Calculated properties

Calculations on orthorhombic arsenic(III) oxide in Fdd2 (gap: HSE06, wavelength: 589, thickness: 500) with r2SCAN+rVV10 yield a computed Kane energy of the transition across the least direct gap of 2.02 eV.
With DFT (r2SCAN), we obtain for cubic Cs2PdI6 in Fm-3m (gap: HSE06, wavelength: 589, thickness: 500) a computed Kane energy of the transition across the least direct gap of 0.00 eV.
With DFT (PBEsol), we obtain for Pb2HgF6 in P31c (gap: HSE06, wavelength: 589, thickness: 500) a computed Kane energy of the transition across the least direct gap of 0.00 eV.
Calculations on trigonal LiInP2Se6 in P-31c (gap: G0W0, wavelength: 475, thickness: 500) with r2SCAN+rVV10 yield a computed Kane energy of the transition across the least direct gap of 0.00 eV.
Calculations on orthorhombic BaCdS2 in Pnma (gap: G0W0, wavelength: 589, thickness: 500) with r2SCAN+rVV10 yield a computed Kane energy of the transition across the least direct gap of 0.00 eV.
Calculations on Tl2InBr3 in Cmcm (gap: HSE06, wavelength: 490, thickness: 500) with r2SCAN+rVV10 yield a computed Kane energy of the transition across the least direct gap of 2.25 eV.
Calculations on trigonal EuB2O3F2 in P31m (gap: HSE06, wavelength: 589, thickness: 500) with DFT (r2SCAN) yield a computed Kane energy of the transition across the least direct gap of 0.00 eV.
Calculations on cubic V2SiO4 in Fd-3m (gap: HSE06, wavelength: 589, thickness: 500) with r2SCAN+U yield a computed Kane energy of the transition across the least direct gap of 0.39 eV.
With r2SCAN+rVV10, we obtain for rhombohedral Cs2Pb2O3 in R-3m (gap: HSE06, wavelength: 589, thickness: 500) a computed Kane energy of the transition across the least direct gap of 3.13 eV.
With r2SCAN+rVV10, we obtain for perovskite calcium hafnate (gap: HSE06, wavelength: 589, thickness: 500) a computed Kane energy of the transition across the least direct gap of 0.59 eV.
Calculations on tetragonal Cs2SiH2Br4 in I4/mmm (gap: G0W0, wavelength: 589, thickness: 500) with r2SCAN+rVV10 yield a computed Kane energy of the transition across the least direct gap of 0.00 eV.
Calculations on orthorhombic Mg4FeH6 in Cmmm (gap: HSE06, wavelength: 589, thickness: 500) with DFT (r2SCAN) yield a computed Kane energy of the transition across the least direct gap of 3.39 eV.
With r2SCAN+rVV10, we obtain for vacancy-ordered double perovskite cesium hafnium bromide (gap: HSE06, wavelength: 589, thickness: 500) a computed Kane energy of the transition across the least direct gap of 0.00 eV.
Calculations on orthorhombic Y(BH4)Br2 in I222 (gap: G0W0, wavelength: 589, thickness: 500) with r2SCAN+rVV10 yield a computed Kane energy of the transition across the least direct gap of 0.06 eV.
Calculations on rhombohedral FeScF6 in R-3 (gap: HSE06, wavelength: 589, thickness: 500) with r2SCAN+U yield a computed Kane energy of the transition across the least direct gap of 0.00 eV.
With r2SCAN+U+rVV10, we obtain for monoclinic AgPdMoCl6 in C2/m (gap: HSE06, wavelength: 589, thickness: 500) a computed Kane energy of the transition across the least direct gap of 0.00 eV.